Computed values

Ta-Pd compound TaPd2 (#71), (010) surface, 9.6 Å thin film
functional: rev-vdW-DF2
remark: doubtful: it includes the strain energy of another functional's geometry
surface energy γ: 2.76 J m-2

NaCl-type RuH(001) surface, 11.9 Å thin film
functional: r2SCAN
surface energy γ: 1.80 J m-2

MoNi4 (I4/m), (100) surface, 8.5 Å film
functional: PBEsol
surface energy γ: 3.20 J m-2

La-Ag-Zn compound LaAgZn2 (#62), (001) surface, 15.3 Å thin film
functional: BLYP
remark: doubtful: it includes the strain energy of another functional's geometry
surface energy γ: 0.84 J m-2

nickel tungsten oxide NiWO4 (#14), (010) surface, 7.0 Å thin film
functional: vdW-DF-cx
remark: doubtful: it includes the strain energy of another functional's geometry
surface energy γ: 1.19 J m-2

Y-Pt-Al compound YPt5Al2 (#139), (100) surface, 6.1 Å thin film
functional: r²SCAN+SOC
remark: doubtful: it includes the strain energy of another functional's geometry
surface energy γ: 1.83 J m-2

yttrium gold germanide Y3Au2Ge4 (#12), (010) surface, 6.6 Å thin film
functional: r2SCAN
surface energy γ: 1.10 J m-2

Pb4S3Se(010) surface (#11), 6.3 Å thin film
functional: HISS+SOC
remark: doubtful: it includes the strain energy of another functional's geometry
surface energy γ: 0.39 J m-2